Compound; Symmetry; System; Method; Remark; Result
clean Si(100)-p(2×2) with buckled dimers; -; "surface Si atom (bonded to 3 Si, and to C of the adsorbate; 0.4 Å below the adsorbate-free surface's top heavy atom) beside intact adsorbed CF3COOH, areal coverage of 0.85 per square nanometer"; r2SCAN on r2SCAN+rVV10 geometries; at best metastable, as a reacted form is lower; "ground-state Bader charge of Si 0.49 e; Si Bader charge (core-hole state, incl. hole charge) -0.85 e"
zinc blende Si0.5Ge0.5; -; Ge_{i} defect, ordered alloy, charge state 0; r²SCAN; "metastable, as the same atoms form a lower defect; leaves out electrons in basins with no nucleus"; "Q_Si (Bader, single atom at r = 1.3 Å from the defect centre) 0.06 e; Q_Ge (Bader, single atom at r = 1.3 Å from the defect centre) -0.04 e; average net Bader charge of 2 germanium atoms at a distance of 2.4 Å from the defect centre -0.39 e; Bader charge on a single Ge atom at 2.9 Å from the defect centre, the lower of 2 distinct values there -0.41 e; Bader charge of one Ge atom 2.9 Å from the defect center (higher value of the 2 types at that distance) -0.35 e; average net Bader charge of 4 silicon atoms at a distance of 3.6 Å from the defect centre 0.40 e"
alpha-quartz SiO2; P3221; interstitial Ag, charge +1, atom: Si with 4 O at 1.59 to 1.65 Å, 2.9 Å from the defect; r²SCAN; -; "ground-state Bader charge of Si 3.23 e; Δq_Bader(Si) relative to the pristine bulk 0.00 e"
WN (tungsten mononitride); Pm-3m; Si_{i} defect; r²SCAN; -; "Si Bader charge 3.21 e; magnetic moment on the Si atom 0.0 μ_B; Ω_rel 8.0 Å^3; minimum Si-N distance 1.87 Å"
pristine surface of amorphous InGaZnO4; -; "Si atom (in H2ISi; bonded to 2 H and I, and to O of the surface) of reacted SiH2I2 (split into H2ISi (on O) and I (on Zn)), areal coverage of 0.86 per square nanometer"; r2SCAN on r2SCAN+rVV10 geometries; "one small patch, and a learned potential made the glass; other products may be lower"; "ground-state Bader charge of Si 2.67 e; Si Bader charge (core-hole state, incl. hole charge) 1.85 e; ΔN_Bader of the adsorbate (core-hole state minus ground state, overestimates charge transfer) 0.29"
gaseous silicon tetrafluoride (SiF4); -; Si atom (bonded to 4 F), isolated-molecule calculation; r2SCAN on r2SCAN+rVV10 geometries; -; "ground-state Bader charge of Si 3.27 e; Si Bader charge (core-hole state, incl. hole charge) 3.64 e"
bare α-Al2O3(0001); -; "Si atom (in C2H7Si; bonded to H and 2 C, and to O of the surface) of reacted SiHMe3 (split into C2H7Si (on Al and O) and CH3 (on Al)), coverage 0.73 per nm²"; r2SCAN on r2SCAN+rVV10 geometries; other products may be lower; "ground-state Bader charge of Si 2.86 e; Si Bader charge (core-hole state, incl. hole charge) 2.10 e; ΔN_Bader of the adsorbate (core-hole state minus ground state, overestimates charge transfer) 0.31"
pristine TiN(100); -; Si atom (bonded to H and 3 C) of intact adsorbed SiHMe3, areal coverage of 0.86 per square nanometer; r2SCAN on r2SCAN+rVV10 geometries; the hole is probably overscreened in this small cell; "Si Bader charge (core-hole state, incl. hole charge) 1.75 e; ΔN_Bader of the adsorbate (core-hole state minus ground state, overestimates charge transfer) 0.52"
hydroxylated monoclinic HfO2(-111), with 2.3 terminal OH and 2.3 bridging OH per nm²; -; "Si atom (in C3H9Si; bonded to 3 C, and to O of the surface) of the adsorbed product of the step O-H* + SiMe3Cl → O-SiMe3* + HCl, coverage 0.76 per nm²"; r2SCAN on r2SCAN+rVV10 geometries; the product may have lower forms; "ground-state Bader charge of Si 2.91 e; Si Bader charge (core-hole state, incl. hole charge) 2.26 e; ΔN_Bader of the adsorbate (core-hole state minus ground state, overestimates charge transfer) 0.24"
Ir(111), with a quarter layer of O in fcc hollows (2×2); -; Si atom (bonded to 2 H and 2 Cl) of intact adsorbed SiH2Cl2, coverage 0.98 per nm²; r2SCAN on r2SCAN+rVV10 geometries; at best metastable, as a reacted form is lower; "ground-state Bader charge of Si 2.72 e; Si Bader charge (core-hole state, incl. hole charge) 1.78 e; ΔN_Bader of the adsorbate (core-hole state minus ground state, overestimates charge transfer) 0.59"
4H-silicon carbide; P6_3mc; B_{Si}–F_{C}, 4H polytype, charge 0, on the C site with 4 Si at 1.89 Å and the Si site with 4 C at 1.89 to 1.90 Å, atom: Si with 1 F at 1.64 Å and 3 C at 1.83 to 1.85 Å, 1.6 Å from the defect; r²SCAN; -; "ground-state Bader charge of Si 2.86 e; Δq_Bader(Si) relative to the pristine bulk 0.12 e"
zinc-blende InP; F-43m; Si on P's site, charge -1, atom: Si with 4 In at 2.53 Å, part of the defect; r²SCAN; -; ground-state Bader charge of Si -0.34 e